DFT results

r²SCAN run on Ca2Co2NSi (Immm), -1.5% biaxial strain parallel to (010) finished: average DOS within approximately ±0.2 eV of the Fermi level = 0.472 states/eV per atom, E(ε) − E(0) = 4.474 meV atom⁻¹, mean in-plane stress (negative in compression) = -2.869 GPa
HSE06 run on CO2Ti6 (P-31m) (remark: without LO-TO splitting) finished: ω_max(Γ) = 658 cm^-1
rVV10 run on F2H3NOPbS (P-1), pressurized to 0.5 GPa (remark: doubtful) finished: mh* (harmonic average over directions) = 3.740 m_0
LDA run on WO3 (P4/nmm) (remark: doubtful) finished: mh* (harmonic average over directions) = 1.523 m_0
GAM run on SbInF6 (R-3) (remark: doubtful: it relaxed to a cell whose proportions differ from the given one's by over 8%) finished: mh* (harmonic average over directions) = 1.674 m_0, G_Hill = 15.30 GPa, modulus of elasticity (Hill average) = 33.01 GPa, elastic modulus C11 = 30.23 GPa, elastic modulus C12 = -8.45 GPa
MACE-MPA-0 (machine-learned potential) run on BaO6Sn2Zr (P4mm) finished: mean atomic volume = 15.1 Å³/atom
PBEsol run on SSiU (P4/nmm) finished: cell parameter a = 3.711 angstrom, unit-cell edge length c = 7.831 angstrom, calculated density = 9.180 g/cc, average nearest-neighbor distance ⟨dNN⟩ = 2.645 angstrom, shortest S–neighbor distance in the first coordination shell = 2.655 angstrom, d_max from S to its first coordination shell = 2.752 angstrom; vs experimental value: a = 3.767, c = 8.285 Å (tetragonal), density 8.42 g/cm³ (tetragonal, calculated from X-ray cell)
PBEsol run on Y4GeBiSe2 (Imma), -2% biaxial strain in the (001) plane finished: mean atomic volume = 24.5 Å³/atom
optB86b-vdW run on S3Zr (Cmcm) finished: average electron effective mass = 0.74 m_0
MACE-MPA-0 (machine-learned potential) run on CuScOTe (P4/nmm) finished: bulk elastic modulus = 71 GPa
MGGAC run on AlFeTl (I4mm) finished: average DOS within approximately ±0.2 eV of the Fermi level = 0.485 states/eV per atom, ⟨vF⟩ = 5.573 10⁵ m/s, DOS spin polarization near EF = -15.43 %, maximum atom-resolved spin moment = 2.426 Bohr magnetons
PET-OMAD-S (machine-learned potential) run on GeLiRhTi (F-43m) finished: vL (polycrystal) = 5.669 km s⁻¹, transverse sound velocity vt of the polycrystalline aggregate = 2.971 km s⁻¹, Debye characteristic temperature from elastic data = 416.2 K
PBEsol run on CoCu3Ni4 (Cmm2) finished: cell parameter a = 4.937 angstrom, cell length b = 7.031 angstrom, unit-cell edge length c = 4.938 angstrom, calculated density = 9.385 g/cc, average nearest-neighbor distance ⟨dNN⟩ = 2.434 angstrom
TM run on LaRhSiP (P4/nmm) finished: average DOS within approximately ±0.2 eV of the Fermi level = 0.406 states/eV per atom
BEEF-vdW run on La3Mg2Sn (Cmmm), uniaxial [010] strain of +2.4% finished: average DOS within approximately ±0.2 eV of the Fermi level = 0.992 states/eV per atom, E(ε) − E(0) = 1.191 meV atom⁻¹, uniaxial tensile stress (negative in compression) = 0.589 GPa
PBEsol run on B4FePt3 (Pmm2), in the FeNi3B4 lattice finished: average nearest-neighbor distance ⟨dNN⟩ = 1.914 angstrom, average of the 7 shortest interatomic distances from the Pt site = 2.159 angstrom